Simulation summary

## titanium manganese selenide (TiMnSe4) in #10
PBEsol+DMFT results
highest long-lived on-site d-electron moment in the paramagnetic (PM) phase: 2.944 μB
largest instantaneous d-electron local moment: 3.219 μB

## intermetallic TiNbRh6In4 in #69
PBEsol results
remark: doubtful: it relaxed to a cell whose proportions differ from the given one's by over 8%
cell volume per atom: 15.9 Å³ per atom

## intermetallic Ta3W2Mo3 in #47, (001)-plane biaxial strain: -1%
r²SCAN results
average DOS within approximately ±0.2 eV of the Fermi level: 0.483 states/eV per atom
E_strained − E_unstrained: 5.161 meV/atom
mean in-plane stress (negative in compression): -4.942 GPa

## intermetallic Mg2Sc2Cu in #139
PET-OMat-S (machine-learned potential) results
lowest zone-center optical phonon frequency (negative if imaginary): 116.8 cm⁻¹

## magnesium mercury cadmium selenide (MgHgCdSe3) in #156
PBE0@PBE results
computed smallest direct gap: 1.736 eV

## intermetallic NbMoRu2Co2 in #8, (001)-plane biaxial strain: -0.5%
r²SCAN results
cell volume per atom: 13.3 Å³ per atom

## intermetallic Hf4ZrMn5 in #123, moments aligned ferromagnetically
r²SCAN results
average DOS within approximately ±0.4 eV of the Fermi level: 1.167 states/eV per atom
spin polarisation in the vicinity of the Fermi level: -34.85 %
largest single-site spin moment (m_max): 1.557 μB

## AgCuSeO4 in #82
rVV10 results
average DOS within approximately ±0.2 eV of the Fermi level: 0.339 states/eV per atom
C11: 95.94 GPa
C12: 96.30 GPa
C13: 41.97 GPa
C33: 38.77 GPa
C44: 13.85 GPa

## C8H32B6CrO2 in P21/c, at 6 GPa
r²SCAN+rVV10 results
remark: not the ground state; doubtful: the run may have ended in a false, metastable or unconverged electronic or spin state
magnetic moment per atom: 0.04 μB/atom

## CClN in #59, P = 1.5 GPa
rVV10 results
CBM effective mass: 0.81 m₀

## yttrium gallium bromide (YGaBr6) in #225
HSE06 results
computed band gap: 1.98 eV

## BeAg2F4 in I-42m
r²SCAN results
computed band gap: 1.90 eV

## intermetallic Ag3Cu2NiSn2 in #160, P = 4 GPa
r²SCAN results
relative volume change: -3.351 %

## magnesium orthogermanate in #122
rigid-ion Morse (force field) results
lowest zone-center optical phonon frequency (negative if imaginary): 116.6 cm⁻¹

## Pd6InSb in P4/mmm
PET-OMAD-S (machine-learned potential) results
cell volume per atom: 15.7 Å³ per atom

## La2ZnSb4 in P-4m2
HSE06 results
average DOS within approximately ±0.2 eV of the Fermi level: 0.263 states/eV per atom